Calculated properties

the gas-phase ion-pair formation e⁻ + YCl2(OtBu) → YCl2⁻ + OtBu⁺ (rearranged) + e⁻ was studied in CCSD(T)//ωB97X-D3(BJ) (remark: not checked against measurements), where its thermochemical threshold at 0 K equals 9.60 eV.
Within HSE06 on r2SCAN geometries, a Ga atom (bonded to 4 O; to 5 O without the defect; 3.94 Å from the defect) at an O vacancy holding one H (charge +1; as H on metal; the missing O was bonded to 1 Ga and 3 Zn; nearest metals Zn at 2.0 Å, Zn at 2.0 Å, Ga at 2.1 Å, Zn at 2.1 Å and Ga at 3.2 Å) in amorphous Ga-Zn mixed oxide with a molar Ga-to-Zn ratio of 1:1 (remark: such values missed their lab check; a learned potential made the glass) is found to have a C_Q(⁷¹Ga) of 33.5 MHz.
A Ga atom (bonded to 4 O; 3.11 Å from the defect) at interstitial H (charge -1; as H on metal; nearest metals In at 1.7 Å, In at 3.0 Å, Ga at 3.1 Å, Ga at 3.3 Å and Ga at 3.6 Å) in amorphous multicomponent oxide with In, Ga and Zn cations in a mole ratio of 2:3:1 was studied in r2SCAN meta-GGA (remark: such values missed their lab check; a learned potential made the glass; usually not the lowest form at this charge), where its C_Q(⁷¹Ga) equals 14.3 MHz and its η_Q equals 0.81.
atomic O adsorbed on Al-terminated Ni2Al3(10-11) was studied in rev-vdW-DF2 (remark: this method missed its lab check), where its formation energy (reference species: H2O(g), H2(g)) equals -2.18 eV.
A C atom (bonded to H and 2 C, and to W of the surface) of intact adsorbed Ru(EtCp)2 on bare (110)-oriented tungsten surface (adsorbed at an areal density of 0.88/nm²) was studied in r2SCAN on r2SCAN+rVV10 geometries (remark: partly dissociated, with a bond stretched by over 18%), where its C Bader charge (ground state) equals -0.20 e.
Within B3LYP-D4/C-PCM, the first TS of aqueous Si–C bond scission in the low-k OSG cluster model Si(OH)3–CH3 by the OH⁻ anion (1 further explicit water, etchant at 1 mol/L, associative path; at this point: Si-O forms and H transfer) is found to have a silicon–carbon separation along the bond to the leaving group of 1.866 angstrom, a modulus of the imaginary frequency ω_i of 202 cm^-1, a Si···O distance for the bond being formed of 2.326 angstrom and an angle between the incoming and leaving groups at the reaction center of 84 degrees.
HF2⁻ attack on a Ge(OGeH3)(OH)2-OGeH3 cluster representing GeO2 with Ge–O bond rupture in aqueous medium (3 additional explicit water molecules, 1 M etchant, associative mechanism) was studied in r2SCAN-D4/SMD//B3LYP-D4 (remark: this method missed its lab check), where its G(reactant complex) − G(separated reactants) at 25 °C equals 6.8 kJ/mol, its activation free energy from the separated reactants to the first transition state (Ge–F bond formation) at 25 °C equals 25.4 kJ/mol, its ΔG for forming the first intermediate, an adduct, from the separate reactants at 25 °C equals 1.4 kJ/mol, its G(TS2) − G(separated reactants) for H transfer at 25 °C equals 7.8 kJ/mol, its G_rel of intermediate 2 (adduct, 25 °C, reference: reactants at infinite separation) equals 6.0 kJ/mol and its G_rel of the 3rd TS (Ge-O bond-breaking step, T = 25 °C, zero at isolated reactants) equals 23.6 kJ/mol.
Within PBEsol with a finer k-mesh on r2SCAN+rVV10 geometries, a capacitor at V = 0 (film: wurtzite Al0.67Sc0.33N (0001), both electrodes: TiN (111) with Ti termination) (8 cation planes thick, ordered alloy with zigzag chains of the rarer cation, rock-salt TiN strained to fit the film, single domain, with Mg in place of all the outermost cations at its top interface, polarized toward the top interface) (remark: the same calculation in HSE06 missed its lab check; the electrode is strained by up to 5.6%; an interface reacted) is found to have an electron Schottky barrier height with polarization pointing away from the interface of 0.35 eV, an electron SBH at the interface on the head side of the polarization vector of 0.92 eV, a Φ_p (P pointing away from the interface) of 2.41 eV and a hole Schottky barrier height with polarization pointing toward the interface of 1.84 eV.
A Zn atom (bonded to 4 O; 3.81 Å from the defect) at an O vacancy holding one H (charge -1; as H on metal; the missing O was bonded to 2 In and 2 Zn; nearest metals Zn at 1.8 Å, Zn at 2.0 Å, In at 2.1 Å, In at 2.6 Å and Zn at 3.8 Å) in a-InGaZnO4 was studied in HSE06 on r2SCAN geometries (remark: such values missed their lab check; a learned potential made the glass; it may ionize in a larger cell; metals trap two of the electrons, and in HSE06 such forms are almost never as stable as charge +1), where its ⁶⁷Zn quadrupolar coupling constant C_Q equals 31.5 MHz.
Within LAK on r2SCAN geometries, AlN:C (P6₃mc) with [C] = 6.7×10²⁰ cm⁻³ (1.39% of Al sites) (periodic neutral doping, host r2SCAN lattice, single mirror plane at the site, without spin-orbit coupling) (remark: not checked against measurements; another form is close in energy, and other methods may prefer it) is found to have a shift of the valence band maximum on doping, referenced to the host atomic cores of 0.020 eV, an unfolded spectral weight of the valence band maximum of 89 %, a carbon character of the valence band edge of 0.0 %, a valence band edge spin splitting (minority minus majority) of 0.000 eV, a shift of the conduction band minimum on doping, referenced to the host atomic cores of -0.123 eV and a CBM spectral weight of 74 %.
gaseous Mn(CO)(PF3) (name: carbonyl(trifluorophosphine)manganese) was studied in ωB97M-V//ωB97X-D3(BJ) (remark: not checked against measurements), where its adiabatic ionization potential equals 6.08 eV.
Within LAK on r2SCAN geometries, an O atom (bonded to 3 In; 3.16 Å from the defect) at interstitial H (charge +1; as a hydroxyl; nearest metals In at 2.6 Å, In at 2.8 Å, In at 2.9 Å, In at 2.9 Å and In at 3.1 Å) in amorphous In-Zn mixed oxide with a molar In-to-Zn ratio of 5:1 (remark: such values missed their lab check; a learned potential made the glass) is found to have a ¹⁷O quadrupole coupling C_Q (eQV_zz/h) of 4.99 MHz.
the transition state of the gas-phase protolysis SiH(N(CH3)2)3 + PH3 → CH3N(CH3)SiH(PH2)N(CH3)CH3 + HN(CH3)2 (singlet path) was studied in ωB97X-D3(BJ), where its modulus of the imaginary frequency ω‡ equals 161 cm^-1 and its overall charge on the first reactant's atoms by Hirshfeld (stockholder) partitioning equals 0.36 e.
The aluminum-aluminum pair (Al_Si–Al_Si) in sinoite (disilicon dinitride oxide) (charge +1, spin 3/2, about C1 symmetry, nucleus: Si with 1 O at 1.61 Å and 3 N at 1.71 to 1.74 Å, 1.74 Å from the atom with the most spin, mean of 2 alike) was studied in DD-PBE0 on HSE06 geometries, where its net spin within the atom's Voronoi cell equals -0.002 electrons.
Within r2SCAN meta-GGA, an O atom (bonded to 3 Ga; 3.52 Å from the defect) at an O vacancy holding two H (charge +2; as one H on metal and a hydroxyl; the missing O was bonded to 1 In, 1 Ga and 1 Zn; nearest metals Zn at 1.9 Å, Ga at 1.9 Å, In at 2.3 Å, Ga at 3.3 Å and In at 3.7 Å) in amorphous multicomponent oxide with In, Ga and Zn cations in a mole ratio of 3:2:1 (remark: such values missed their lab check; a learned potential made the glass) is found to have a ¹⁷O quadrupole coupling C_Q (eQV_zz/h) of 5.85 MHz and a η_Q of 0.46.
Within RPBE, diffusive transport of gold along the Cu(111)/TiN(111) coincidence interface (TiN terminated by Ti) (periodic interface cell with 4:3 surface cells, 30° between the lattices, TiN strain -2.4% × -2.4%) (remark: the same calculation in r2SCAN missed its lab check; an idealized interface) is found to have a Q ∥ [-101] (incl. any defect formation) of 1.31 eV and a Q ∥ [1-21] (incl. any defect formation) of 1.31 eV.
Within DD-PBE0 on HSE06 geometries, a calcium dopant on a gallium site (Ca_Ga) in hexagonal gallium nitride (charge +1, spin 1, about Cs symmetry, nucleus: Ga with 4 N at 1.92 to 1.96 Å, 1.96 Å from the atom with the most spin, mean of 4 alike) is found to have a ⁶⁹Ga nuclear quadrupole coupling eQV_zz/h of 20.4 MHz and a net spin within the atom's Voronoi cell of -0.007 electrons.
The fluorine-calcium pair (F_O–Ca_Zr) in monoclinic zirconia (charge 0, spin 1/2, on the O site with 3 Zr at a mean 2.09 Å, about C1 symmetry, nucleus: Zr with 7 O at 2.04 to 2.35 Å, 2.06 Å from the atom with the most spin) was studied in r2SCAN on HSE06 geometries (remark: this charge is never the stable one), where its ⁹¹Zr nuclear quadrupole coupling constant (NQCC) equals 25.6 MHz and its net spin within the atom's Voronoi cell equals -0.016 electrons.
Within r2SCAN molecular dynamics, the recoil ejection of SiF3 from the surface of amorphous SiO2 bearing OH, reconstructed and then loaded with 5.5 HF per square nanometre (single trajectory, recoil energy 23.74 eV, whole SiF3 group kicked along the outward surface normal, 2 Si–O bonds to the surface, group's Si atom 1.77 Å below the topmost atom, 1.45 nm² cell, 0 K) (remark: a learned potential made the glass) is found to have a SiF3 restoring force (t = 7.34 fs) of 6.97 eV/Å, a SiF3 restoring force (t = 14.55 fs) of 7.40 eV/Å, a SiF3 restoring force (t = 22.77 fs) of 6.48 eV/Å, a SiF3 restoring force (t = 32.82 fs) of 5.85 eV/Å, a SiF3 restoring force (t = 42.44 fs) of 5.30 eV/Å and a SiF3 restoring force (t = 55.77 fs) of 4.20 eV/Å.
Within rev-vdW-DF2, Ti(CH3)Cl3 adsorbed on the Ti-precovered Si-terminated C54-TiSi2(111) surface (17.6 Ti/nm²) (supercell area of 1.36 nm²) (remark: the program warned about an electronic state; it may split as it lands) is found to have a net atoms-in-molecules (AIM) charge of the adsorbate of -2.05 e, an adsorption-induced work function shift Δφ of 0.03 eV and a highest harmonic wavenumber of the adsorbate of 2972 cm^-1.
Within optB86b-vdW, a 6-layer stack of MoS2 in AbA CaC BcB CaC AbA BcB stacking (sites lettered from the bottom, anions in capitals) (remark: not checked against measurements) is found to have a cell parameter a (kept at the isolated-layer value) of 3.161 angstrom, an electrostatic potential offset between vacuum plateaus (top minus bottom) of -59.5 mV and an OOP 2D polarization (positive when pointing up) of -0.527 pC/m.
Within ωB97X-D3(BJ), the gas-phase reaction Ta(CH3)2(OH)Cl2 + H2O → Ta(CH3)(OH)2Cl2 + CH4 is found to have a reaction entropy ΔS_r (298 K, 1 bar) of -17.6 J/(mol K) and a zero-point energy difference (products minus reactants) of 3.8 kJ/mol.
the intermediate in the aqueous cleavage of the Sn-O bond of Sn(OH)-OSnOH (a cluster model of SnO) by F⁻ (3 further explicit waters, etchant at 1 mol/L, a path on which the metal first binds the new group; at this point: with the bond whole and a new group other than water on the metal) was studied in B3LYP-D4/C-PCM, where its tin–oxygen separation along the bond to the leaving group equals 2.199 angstrom, its length of the new Sn-F bond equals 2.118 angstrom and its new bond–leaving group bond angle equals 88 degrees.
Si self-diffusion along the Σ5 (210)[001] symmetric tilt grain boundary in diamond-cubic Si (charge 0) was studied in r2SCAN meta-GGA (remark: not checked against measurements), where its Q ∥ [001] (incl. any defect formation) equals 3.52 eV and its Q ∥ [1-20] (incl. any defect formation) equals 3.59 eV.
the reaction Mo((CH3)3CN)2Cl* + Al(CH3)3Cl* → Mo((CH3)3CN)2(CH3)Cl* + Al(CH3)2Cl* on Mo(110) was studied in r2SCAN+rVV10//rev-vdW-DF2 (remark: this method puts whole depositions too far uphill; a pose with a barely broken bond is lower; a ligand is bound by another atom than usual), where its reaction energy relative to isolated adsorbed species, without coadsorbate interactions equals -1.24 eV.
Within r2SCAN with HSE06 band edges, Br on F's site in alpha-AlF3 [R-3c] is found to have a lowest stable charge state of 0.00 e.
the reaction Ru(acac)3(g) + 7 AlH3(N(CH3)3)(g) → RuAl6(s) + AlH2(acac)(g) + 7 N(CH3)3(g) + 2 CH3CHCH2(g) + 4 CO(g) + 21/2 H2(g) (acac: acetylacetonate) was studied in optB88-vdW//rev-vdW-DF2 (remark: this method missed its lab check, putting depositions too far uphill), where its ZPE-uncorrected reaction energy (electronic energies only) equals 2.85 eV, its free energy change of the reaction at 200 °C, 1 bar of each gas equals -8.90 eV, its free energy change of the reaction at 300 °C, 1 bar of each gas equals -11.11 eV and its free energy change of the reaction at 400 °C, 1 bar of each gas equals -13.34 eV.
Within HSE06-D3(BJ)//r2SCAN+rVV10, the reaction Ni* + THF(g) → Ni(THF)* at the added Ni atom (originally bonded to 4 Cl) on NiCl2(10-14) with one added NiCl2 unit (1.44 nm² cell) (remark: not checked against measurements) is found to have a ΔE_rxn for the ligand-uptake step of -1.29 eV.
a wurtzite Al0.67Sc0.33N(0001) film sandwiched between two Pt(111) electrodes under short-circuit boundary conditions (8 cation planes thick, ordered alloy with zigzag chains of the rarer cation, fcc Pt strained to fit the film, single domain, with In in place of all the outermost cations at its top interface) was studied in PBEsol on r2SCAN+rVV10 geometries (remark: not checked against measurements; a band edge is near the Fermi level in r2SCAN+rVV10, so carriers may spill into the film; an interface reacted), where its ferroelectric modulation of the two-interface mean electron barrier (P↑ minus P↓) equals 0.38 eV.
Within r2SCAN+rVV10 on rescaled r2SCAN geometries, one N atom captured by the Al monovacancy in Ta2AlC (tantalum aluminum carbide) [P63/mmc, no. 194] (N coordinated by 3 Al and 2 Ta, vacancy formation energy included, N referenced to N2 gas and removed Al to elemental Al) (remark: not checked against measurements; a site further from the vacancy may bind it more) is found to have a dissolution energy neglecting zero-point vibrations of 1.40 eV and a heat of solution with the ZPE correction calculated in r2SCAN of 1.43 eV.
One impact of a neutral 25 eV Ar atom on p(2×2) buckled-dimer model of the bare Si0.5Ge0.5(100) surface (perpendicular impact, aimed 0.80 Å laterally from a surface Ge atom at the very top and 1.81 Å from a deeper Ge atom 1.5 Å beneath the top, 0 K slab) was studied in r2SCAN molecular dynamics (remark: not checked against measurements; one trajectory, not a mean), where its post-relaxation number of new bonds between the remaining slab atoms equals 5.
Sr-doped m-HfO2 (space group P21/c), 3.12 cat.% Sr, with 1.56% compensating and 1.56% uncompensated vacancies on the O sites (fully relaxed, single Hf31SrO62 SQS) was studied in HSE06 hybrid DFT (remark: not checked against measurements), where its direction-averaged clamped-strain static permittivity equals 17.2, its ε_∞ (mean) equals 4.36, its smallest principal component of the clamped static dielectric tensor equals 14.6, its intermediate principal static κ at fixed strain equals 17.9 and its largest principal static ε_r at constant strain equals 19.1.